Formula & Space group & Theory & Average volume per atom [A^3/atom] \\
\hline
Cu3SeF2 & Immm & GGA-PBEsol & 13.4 \\
EuInAlGe2 & P3m1 & PET-OMat-S (machine-learned potential) & 24.4 \\
ordered Cd0.25Zn0.75O & P-4m2 & GGA-PBEsol & 12.7 \\
Zn2Cd2SeS3 & P1 & LDA & 21.0 \\
CdZn3Hg2S5Se & Cm & r²SCAN & 23.0 \\
MoCu3 & Fm-3m & SevenNet-0 (machine-learned potential) & 12.9 \\
GeSb & Fm-3m & LDA & 23.2 \\
La2Ni3Ge & P-6m2 & MS0 & 19.6 \\